Calculated properties

Compound & Method & Remark & Reaction free energy ΔG at 300 °C and 1 bar [kJ/mol] & Reaction free energy ΔG at 400 °C and 1 bar [kJ/mol] \\
\hline
the gas-phase oxidative addition MoCp2 + SiH2Cl2 → Mo(SiH2Cl)Cp2Cl & ωB97M-V//ωB97X-D3(BJ) & this method missed its lab check on transition metals' reaction enthalpies & -10.6 & 9.0 \\